Calculated properties

compound & symmetry & system & functional & result \\
\hline
SrCu$_4$Sb$_2$ & R$\bar{3}$m & constrained to the SrCu$_4$As$_2$ lattice & HSE12s & average DOS within approximately ±0.2 eV of the Fermi level 0.169 states/eV per atom \\
mercury(II) molybdate (HgMoO$_4$) & C2/c & uniaxial strain ε = +1.6% along [100] & HSE06 & theoretical minimum direct energy gap 3.696 eV \\